Simulation summary

At the LDA level, trigonal MoTaSTe$_3$ (P3m1) shows a theoretical bandgap of 0.0 eV.

At the HSE06@PBE level, monoclinic tin platinum sulfide SnPtS$_4$ (C2/m) ((001) biaxial strain, ε = +1.5%) shows a theoretical bandgap of 1.3 eV.

According to HSE06@PBE, tetragonal yttrium tantalum oxide YTaO$_4$ (P-4m2) (pressure: 7.5 GPa) has a theoretical bandgap of 4.3 eV. Measurements on YTaO4 (phase not stated) find an optical gap of 5.1 eV (undoped, absorption and luminescence spectra).

According to PBE, tetragonal intermetallic ScTaFe$_3$Pt$_3$ (P-4m2) ((001) biaxial strain, ε = +1%) has a theoretical bandgap of 0.0 eV.

According to PW91, orthorhombic bismuth niobium selenide BiNbSe$_4$ (Cmmm) has a theoretical bandgap of 0.0 eV.

According to PBEsol, HgZnSTe (P3m1) (at 4.5 GPa) has a theoretical bandgap of 0.0 eV.

According to PBE0@PBE, Ge7Si9 (Pm) (+2.4% biaxial strain in the (010) plane) has a theoretical bandgap of 1.5 eV.

At the PBE level, AuCuCd2Pb2 (F222) (-3% uniaxial strain along [001]) shows a theoretical bandgap of 0.0 eV.

According to RPBE, orthorhombic Zr$_4$CN$_3$ (Cmmm) ((001) biaxial strain, ε = +0.75%) has a theoretical bandgap of 0.0 eV.

According to PBEsol, InAlN2 (R3m) (at 3 GPa) has a theoretical bandgap of 0.9 eV. In the lab, Al0.5In0.5N (alloy, wurtzite, P63mc) shows an optical gap of 2.56 eV (film, sputtered on sapphire, degenerate n-type 10^20-10^21 cm-3, Burstein-Moss shifted).

At the rev-vdW-DF2 level, rhombohedral AsI$_3$ (R-3) (uniaxially strained by +1.6% along [1-100]) shows a theoretical bandgap of 1.9 eV. When unstrained AsI3 (R-3) is measured, the band gap is 2.08 eV (293 K, indirect, optical absorption).

At the PBEsol level, orthorhombic lanthanum lutetium nickel oxide LaLuNi$_2$O$_6$ (Imm2) (in the ferromagnetic phase) shows a theoretical bandgap of 0.0 eV.